hydroxylated monoclinic HfO2(-111), with 2.3 terminal OH, 2.3 bridging OH and 2.3 H2O per nm², C atom (bonded to H and 2 C; one of 3 alike) of intact adsorbed pyridine, coverage 0.76 per nm² / PBEsol ΔSCF on r2SCAN+rVV10 geometries (remark: its lab check passed, but had no case like this) / core-level C 1s binding energy (from the vacuum level of the adsorbate-free surface, calibrated to one measured line) 290.67 eV
hydroxylated α-cristobalite SiO2(101) (single silanols, 4.9 OH/nm²), C atom (in a molecule with no bond to the surface; bonded to 3 H and Si; one of 3 alike) of intact adsorbed SiMe3(OH), coverage 0.61 × 10¹⁴ cm⁻² / HSE06 ΔSCF on r2SCAN+rVV10 geometries (remark: its lab check passed, but had no case like this) / core-level C 1s binding energy (from the vacuum level of the adsorbate-free surface, calibrated to one measured line) 289.99 eV
adsorbate-free Mo (110) facet, C atom (bonded to 2 H, N and C; one of 2 alike) of intact adsorbed HNEt2, coverage 0.89 × 10¹⁴ cm⁻² / r2SCAN ΔSCF on r2SCAN+rVV10 geometries (remark: its lab check passed, but had no case like this) / core-level C 1s binding energy (from the Fermi level, calibrated to one measured line) 286.05 eV
hydroxylated α-Al2O3(0001), with 15.3 bridging OH per nm², C atom (in CH3AlClO3; bonded to 3 H and O) of the adsorbed product of the step O-AlMeCl* + O3 → O-AlCl(OOOMe)* (earlier: AlMe2Cl monomer binds at O-H and loses Me as CH4), coverage 0.73 per nm² / r2SCAN ΔSCF on r2SCAN+rVV10 geometries (remark: its lab check passed, but had no case like this; the product may have lower forms) / core-level C 1s binding energy (from the vacuum level of the adsorbate-free surface, calibrated to one measured line) 290.51 eV
bare β-Si3N4 (0001) surface, C atom (in CH3; bonded to 3 H, and to Si of the surface) of the adsorbed product of the step AlMe2(OiPr) → AlMe(OiPr)* + Me*, coverage 0.67 × 10¹⁴ cm⁻² / r2SCAN ΔSCF on r2SCAN+rVV10 geometries (remark: its lab check passed, but had no case like this; the surface is metastable, as it has a lower form; the product may have lower forms) / core-level C 1s binding energy (from the vacuum level of the adsorbate-free surface, calibrated to one measured line) 288.98 eV